First-principles data

V4WO9 (space group P-1) / r2SCAN+U / elastic shear modulus: 57 GPa / Young's modulus (Y): 147 GPa